## ScRbGeBr3Cl3 in P1
r2SCAN results
highest zone-centre vibration of the computed cell: 299.9 cm⁻¹
energy of mixing from RbScGeCl6 and RbScGeBr6 in the P312 structure: -1.952 meV/atom

## ordered Ga0.75Al0.25P0.25As0.75 in P3m1
HSE06 results
lattice constant a: 3.969 Å
lattice constant c: 13.07 Å
density: 4.581 g/cm³
mean distance to the nearest neighbour: 2.423 Å
shortest distance from Al to its first shell of neighbours: 2.439 Å
longest distance from Al to its first shell of neighbours: 2.466 Å

## Bi2ZnF8 in C2/m
HSE06 results
calculated smallest direct gap: 6.241 eV

## 2H-CuYO2 in P63/mmc, under +1.2% shear between [11-20] and [1-100]
r2SCAN results
static dielectric constant: 10.3

## Sn3Ge4C in P3m1
SevenNet-0 (machine-learned potential) results
remark: doubtful: it relaxed to a cell whose proportions differ from the given one's by over 8%
volume: 24.0 Å³ per atom

## Al2AgCuNi4 in Cmmm
LAK results
remark: doubtful: it includes the strain energy of another functional's geometry
energy of mixing from Ni2CuAl and Ni2AgAl in the I4/mmm structure: 12.34 meV/atom

## Ga2Ni3Mn in P-3m1, under biaxial strain of -1.5% in the (0001) plane
r2SCAN results
lowest optical phonon at the zone centre (negative if imaginary): 89.54 cm⁻¹

## TaScSr2O6 in P4/mmm
PBEsol results
electron effective mass: 0.57 electron masses